When the etch step (*O)2Si(CH3)2 + HF(g) + NH3(g) → (*O)SiF(CH3)2 + *OH + NH3(g) (HF breaking the Si-O back bond, with NH3 as the proton's relay) on amorphous SiO2 with 4.1 Si-CH3 per nm² (at the Si that starts bonded to O at 1.64, O at 1.65, C at 1.84 and C at 1.85 Å, whose 1.64 Å bond breaks, 1.45 nm² cell) is calculated with HSE06-D3(BJ)//r2SCAN+rVV10 (remark: not checked against measurements; a better way to the gas may need less; may include the release of crowding strain; one patch of a glass that a learned potential made; one site of one small amorphous model), the energy required to desorb the volatile reaction product is 0.65 eV. When interstitial H in amorphous In-Hf oxide (In:Hf = 5:1) (155-atom sample no. 6) is calculated with HISS + transition-state theory with r2SCAN prefactors (remark: a learned potential made the glass; the activation energy is too high, to judge by measurements on In-Ga-Zn oxides), the lg(D / cm² s⁻¹) at 100 °C for q = +1 is -23.7, the lg(D / cm² s⁻¹) at 200 °C for q = +1 is -18.8, the lg(D / cm² s⁻¹) at 300 °C for q = +1 is -15.5 and the lg(D / cm² s⁻¹) at 400 °C for q = +1 is -13.2. When a freestanding (001)-oriented film of TiO2 in the α-PbO2 structure (Pbcn, 6 cation layers thick) (indexed using lattice parameters 4.5, 5.5 and 4.9 Å, 2×1 simulation cell, 2 HF per 50 Å² added to each of the two surfaces) is calculated with LDA on r2SCAN+rVV10 geometries (remark: not checked against measurements; these methods wrongly put other TiO2 phases below rutile), the total energy referenced to the bulk P42/mnm rutile phase and isolated HF molecules (T = 0 K) is 0.0 meV per cation and the bulk energy of the corresponding polymorph with respect to rutile (P42/mnm) is -28.2 meV per cation. We ran r2SCAN on r2SCAN+rVV10 geometries on an O atom (bonded to Mo) of intact adsorbed MoO2Cl2 on hydroxylated monoclinic HfO2(-111), with 2.3 terminal OH, 2.3 bridging OH and 2.3 H2O per nm² (coverage 0.76 per nm²) (remark: a bond of the surface opens) and found that its O Bader charge (ground state) is -0.77 e, its Bader charge of O with the core hole (hole charge included) is -0.53 e and its adsorbate's uptake of Bader electrons in response to core ionisation (overstates the charge transfer) is 0.35. When Si substituting for the Ga of a Ga dangling bond with three N back-bonds near the interface of SiO2 on the polar faces of Al0.25Ga0.75N (interface 1: metal-face Al0.25Ga0.75N(0001)/SiO2, 0.5 Å into Al0.25Ga0.75N) is calculated with TASK (remark: one site in one model; a nearby site is lower; a lower state of another sort isn't counted; the same calculation in HSE06 missed its lab check), the (+2/+1) charge transition level above the VBM of Al0.25Ga0.75N is 1.58 eV. When an ordered monolayer of the phosphonic acid C7H9O3P (R-PO(OH)2 → RPO3H* + ½ H2, R = benzyl) on clean Rh(111) (packing density 4.02 molecules/nm², 2 per supercell) is calculated with r2SCAN+rVV10 on rev-vdW-DF2 geometries (remark: this kind of calculation missed its lab check; such changes were mostly too negative), the work function change upon coating is -1.58 eV. When an O vacancy with 2 N in place of 2 O beside it near the interface of amorphous Al2O3 on β-Ga2O3(-201) (z = 1.1 Å into amorphous Al2O3, with z = 0 at interface 1) is calculated with hybrid DFT (HSE06) (remark: one site in one model), the net spin polarization N↑ − N↓ in charge state -2 is 0.00 μB. We ran PBEsol on HSE06 geometries on interstitial H (charge -1; 4.6 Å into the GaN from the interface at the N face (000-1) of GaN; nearest its centre are H at 0.0 Å, Ga at 1.8 Å and Ga at 1.9 Å) in a stack of Si3N4/GaN stack with interfaces on the polar GaN faces (remark: atoms' shifts narrowly missed their lab check; one small model of the interface) and found that its defect-induced initial-state Ga 2p core-level shift for one atom 1.8 Å from the defect center is -0.71 eV, its initial-state ΔBE(Ga 2p) due to the defect (avg. of 2 atoms, 1.9 Å from defect center) is -0.65 eV, its initial-state N 1s BE shift due to the defect for the atom with the 3rd highest of 3 distinct values 2.3 Å from its center is -0.71 eV, its defect-induced initial-state N 1s binding-energy shift for one atom 2.3 Å from the defect center (2nd highest value among 3 site types at that distance) is -0.61 eV, its initial-state N 1s binding-energy shift caused by the defect (mean over 2 atoms 2.3 Å from the defect's centre, the highest in value of 3 sorts there) is -0.47 eV and its initial-state ΔBE(N 1s) due to the defect (avg. of 2 atoms, 2.4 Å from defect center) is -0.77 eV. We ran hybrid DFT (HSE06) on a single Ge vacancy in the near-interface region of Al2O3 on (001)-oriented Ge (0.6 Å into the Ge from interface 1, the upper (001) face of Ge against Al2O3, at a site bonded to 2 Ge + 2 O) (remark: one site in one model; one charge is only metastable; the defect moves or rebonds away from this site; includes a wider rearrangement of the stack; its rebonding leaves an atom further out short of a bond; not converged with the cell's size; this method missed its lab check) and found that its defect level (-2/-3) above EV of germanium is 0.83 eV, its EC − Et (-2/-3, Ge) is -0.17 eV, its thermodynamic charge-state transition energy (-2/-3) measured from the valence band top of amorphous Al2O3 is 3.11 eV and its energy from the -2/-3 transition level up to the amorphous Al2O3 CBM is 2.33 eV. We ran PBEsol at r2SCAN's lattice on Mg incorporated on the Si sublattice in 4H-silicon carbide (4H polytype, charge -1, nearly C3v symmetry, local vibrational mode: the highest of 4, mostly of atoms other than the defect's Mg, in a phonon gap) (remark: its lab check passed, but had no case like this) and found that its vibrational wavenumber in the harmonic approximation using a cell with 96 sites and a single k point is 690 cm-1. When dissociation of MoO2(acac)2* into MoO(acac)2* and O* on Mo(110) predosed with 24.0 B per nm² (1.75 nm² cell, acac: acetylacetonate) is calculated with r2SCAN+rVV10//rev-vdW-DF2 (remark: the same calculation in rev-vdW-DF2 missed its lab check on clean surfaces' barriers; the barrier may be too high, as the path starts above the reactants' lowest state; the search may have missed a lower arrangement of the layer; it binds differently on the clean surface), the transition-state energy relative to that on the clean surface, both referenced to the gas phase is 4.73 eV. When CH3CH(CH3)OH* dissociation to CH3CH(CH2)OH* + H* on CH2CHCH2/Ir(111) with 2.9 CH2CHCH2 species/nm² (1.03 nm² surface supercell) is calculated with rev-vdW-DF2 (remark: the layer rearranges into a higher form than its reference, and a lower one may exist), the C–H distance in the transition state, breaking bond is 1.45 angstrom, the magnitude of the imaginary frequency at the transition state in the rigid-slab approximation is 855 cm-1, the q_ads(TS), net Bader charge is 0.07 e and the ZPVE correction to the forward barrier height is -0.13 eV.